Calculated properties

Crystal & Space group & System & Theory & Remark & Result \\
\hline
hexagonal CsIrS₂ & P6₃/mmc & neutral sulfur vacancy (V_{S}), 32-atom cell, μi = μi(pure element) & r2SCAN meta-GGA & - & ΔE$_f$ 3.28 eV \\
cubic LaYAgAl & F$\bar{4}$3m, no. 216 & - & N12 & - & density of states N(E) averaged over approximately E$_F$ ± 0.4 eV 0.873 states/eV per atom \\
monoclinic Fe$_2$Nb$_2$O$_7$ (010) surface & C2/m, no. 12 & d$_{slab}$ = 8.1 Å & HSEsol & doubtful: this k-mesh is coarse for a metal & ionization energy 6.13 eV \\
monoclinic Ga$_2$PAs & P2$_1$/m, no. 11 & - & r2SCAN meta-GGA & - & m$_e$* 0.21 mₑ \\
hexagonal CaCuBi (10$\bar{1}$0) surface & P6$_3$mc, no. 186 & d$_{slab}$ = 11.9 Å & HSE06 hybrid DFT & doubtful & theoretical band gap 0.29 eV \\
rhombohedral Cd$_4$Al$_3$GaAs$_4$S$_4$ & R3m, no. 160 & - & HSE06 hybrid DFT & - & average volume per atom 24.0 A^3/atom \\
triclinic TaW (010) surface & P$\bar{1}$, no. 2 & d$_{slab}$ = 10.5 Å & HSE06 hybrid DFT & - & work function φ 4.14 eV \\
monoclinic HfZr$_2$Cr$_2$N$_5$ (100) surface & C2/m, no. 12 & d$_{slab}$ = 10.4 Å & DFT (PBEsol) & - & work function φ 3.65 eV \\
tetragonal MnPd$_{12}$Au$_3$ & P4/mmm, no. 123 & neutral vacant Au site (site 2 of 2), 32-atom supercell & OFR2 & - & density of states N(E) averaged over approximately E$_F$ ± 0.4 eV 1.158 states/eV per atom; spin polarization near the Fermi level 0.44 %; maximum local spin moment 4.057 μ_B \\
tetragonal MgAlFe$_2$Ni$_4$C$_2$ & I4/mmm, no. 139 & - & WC & - & density of states N(E) averaged over approximately E$_F$ ± 0.4 eV 0.558 states/eV per atom \\
monoclinic Pd$_8$AuSn$_2$ & C2/m, no. 12 & - & r2SCAN+rVV10 & - & density of states N(E) averaged over approximately E$_F$ ± 0.4 eV 0.423 states/eV per atom \\
tetragonal InBi & P4/nmm, no. 129 & Ru substitutional on In, 1/16 substitution & SOGGA & - & density of states N(E) averaged over approximately E$_F$ ± 0.4 eV 0.455 states/eV per atom \\
tetragonal LaAu$_2$In$_2$ (100) surface & I4/mmm, no. 139 & d$_{slab}$ = 6.5 Å & SOGGA & doubtful: it includes the strain energy of another functional's geometry & surface energy γ 1.05 J/m² \\
tetragonal RuPtAl$_2$ & P4/mmm, no. 123 & - & r2SCAN meta-GGA & - & density of states N(E) averaged over approximately E$_F$ ± 0.4 eV 0.169 states/eV per atom \\
tetragonal LaZnPO & P4/nmm, no. 129 & - & PET-OMAD-S (machine-learned potential) & - & average volume per atom 17.5 A^3/atom \\
monoclinic SnSi$_7$C$_2$ & Cm, no. 8 & - & vdW-DF-cx & - & density of states N(E) averaged over approximately E$_F$ ± 0.4 eV 0.074 states/eV per atom \\